Simulation summary

formula  space group  functional  volume per atom [Å3/atom]
LiCs2SbI6  Amm2  PET-OMat-S (machine-learned potential)  46.9
Y$_{3}$AlO$_{6}$  R3, no. 146  SevenNet-0 (machine-learned potential)  13.1
Ga2ScAlSe6  R3  PET-MAD-S 1.6+D3(BJ) (machine-learned potential)  21.6
Li$_{2}$BaSrB$_{6}$S$_{12}$  P1, no. 1  PBE  22.5